tetragonal NaTlF4 [P4/mmm]
functional: r2SCAN+rVV10
formation energy: -2.42 eV/atom

hexagonal LiCaTl [P-6m2]
functional: DFT (r2SCAN)
formation energy: -0.35 eV/atom

CuHf2S4 [Fd-3m]
functional: DFT (r2SCAN)
formation energy: -1.51 eV/atom

tetragonal MgIr4Al3 [P4/mmm]
functional: DFT (r2SCAN)
formation energy: -0.95 eV/atom

triclinic W3O6(BO3)2 [P1]
functional: DFT (r2SCAN)
formation energy: -2.34 eV/atom

hexagonal BaAu2H [P-6m2]
functional: DFT (r2SCAN)
formation energy: -0.62 eV/atom

CaGeAsBr3 [P3m1]
functional: r2SCAN+rVV10
formation energy: -1.25 eV/atom

trigonal Ca2RhH6 [P-3m1]
functional: DFT (r2SCAN)
formation energy: -0.56 eV/atom

(H3O)NO3 [R3]
functional: r2SCAN+D3
formation energy: -0.72 eV/atom

trigonal TlNi2S3 [P-3m1]
functional: DFT (r2SCAN)
formation energy: -0.49 eV/atom

perovskite MgGeO3 [Pnma]
functional: DFT (r2SCAN)
formation energy: -2.25 eV/atom
measured: MgGeO3 (phase not stated): formation enthalpy = -2.5046 eV/atom (298 K)

hexagonal ThRhAl [P-62m]
functional: DFT (r2SCAN)
formation energy: -0.95 eV/atom

trigonal LaAgZnAsP [P3m1]
functional: DFT (r2SCAN)
formation energy: -0.84 eV/atom

trigonal Mg2Hg2Al [P3], no spin
functional: DFT (r2SCAN)
formation energy: -0.13 eV/atom

tetragonal Na2Sc2Sb2O [I4/mmm]
functional: r2SCAN+rVV10
formation energy: -1.55 eV/atom

Y3Sc3ReTe2 [P-62m]
functional: DFT-PBE
formation energy: -0.71 eV/atom